Calculated properties

* MoP2 (Cmc21, No. 36), (1 0 0)-oriented surface, 4.7 Å thick: r2SCAN+rVV10 vacuum work function 4.41 eV
* Cd3MgS2Se2 (R3m, No. 160), (11-20)-oriented surface, 8.4 Å thick: HSE06 calculated bandgap energy 2.66 eV
* AlAg8 (I4/mmm, No. 139): PBEsol atomic volume 16.5 Å3/atom
* TlO3Cl (R3m, No. 160), neutral Cl vacancy (VCl), 35-atom host supercell: LDA net spin magnetic moment per cell 1 Bohr magnetons
* VCs2Cl4Br2 (I4/mmm, No. 139): r²SCAN lattice parameter a 7.460 angstrom, unit-cell edge length c 10.27 angstrom, density 3.595 g/cm³, ⟨d_NN⟩ 2.664 angstrom, shortest nearest-neighbor distance 2.314 angstrom
* Mn2SbVO6 (P21/c, No. 14): MACE-MPA-0 (machine-learned potential) (remark: not the ground state; without LO-TO splitting) highest optical phonon frequency at Γ 666 cm-1
* Al4CuCoRu2 (P4mm, No. 99): PET-OMat-S (machine-learned potential) formation energy per atom -0.54 eV/atom
* AgHS (C2/m), neutral O interstitial, 24-atom cell: r²SCAN calculated largest spacing between adjacent energy levels near the Fermi level 1.070 eV, calculated electronic gap between occupied and empty levels 1.070 eV
* RuThSi3 (I4mm, No. 107), neutral H interstitial (H_i), 25-atom host supercell: PBEsol near-Fermi-level density of states (DOS, window half-width ≈ 0.4 eV) 0.385 states/eV per atom
* V4InGaC2 (P-6m2): HSE06 near-Fermi-level density of states (DOS, window half-width ≈ 0.2 eV) 0.455 states/eV per atom
* LaTl5Te4 (C2/m), (100) surface, 9.9 Å film: HSE12 calculated bandgap energy 2.03 eV
* In4BSb5 (Cm, No. 8), Ga incorporated on the In sublattice (GaIn) (site 1 of 2), 1 of 12 replaced: PET-MAD-S 1.6 (machine-learned potential) substitution energy -0.02 eV
* Cu2RhSc (P4/mmm, No. 123), Fe incorporated on the Rh sublattice (FeRh), 1 of 8 replaced: PBEsol near-Fermi-level density of states (DOS, window half-width ≈ 0.4 eV) 0.239 states/eV per atom
* AuPd4Nb5 (P4/mmm, No. 123), (1 1 0)-oriented surface, 3.9 Å thick: PBEsol γ_surf 2.30 J m-2
* Mo2WNbSe8 (Imm2, No. 44), neutral Se vacancy (VSe) (site 2 of 4), 24-atom host supercell: HSE06 (remark: doubtful: the cell's symmetry or starting geometry may have kept it from a lower structure) near-Fermi-level density of states (DOS, window half-width ≈ 0.4 eV) 0.223 states/eV per atom
* Sn3Mg6Sr2 (P-62m, No. 189), (10-10)-oriented surface, 7.5 Å thick: PBEsol γ_surf 0.65 J m-2
* Na5HCl4 (I4/mmm, No. 139), (1 0 0)-oriented surface, 3.9 Å thick: HISS calculated bandgap energy 5.02 eV
* Cs4Re6Se13 (C2/c), Os substituting for Re (site 2 of 3), 1 in 12: PBEsol net spin magnetic moment per cell 1 Bohr magnetons, largest on-site spin moment 0.247 Bohr magnetons
* Hg2ZnCdSTe3 (Amm2, No. 38): BEEF-vdW atomic volume 33.2 Å3/atom
* MgB2C2 (Pnnm, No. 58), (0 0 1)-oriented surface, 6.9 Å thick: PBEsol+D3(BJ) ionization potential 5.02 eV
* A15 V3Sn (Pm-3n), Mo substituting for V, 1 in 24: HSE06 near-Fermi-level density of states (DOS, window half-width ≈ 0.4 eV) 0.826 states/eV per atom
* ReMo4S8Se2 (Cm, No. 8), nanosheet, 1-layer-thick film: TASK (remark: doubtful: the average over energy may be far from the value at the Fermi level itself, and can even change the other way) near-Fermi-level density of states (DOS, window half-width ≈ 0.2 eV) 0.432 states/eV per atom
* Cr2CoTe4 (C2/m, No. 12), (1 1 0)-oriented surface, 11.2 Å thick: HSE06 vacuum work function 5.21 eV
* Pt8Sn (I4/mmm), (110) surface, 11.8 Å film: TASK vacuum work function 5.22 eV